Simulation summary

Calculations on CuBiTe (C2/c, #15) with HSE06 yield a mean atomic volume of 27.3 Å3/atom.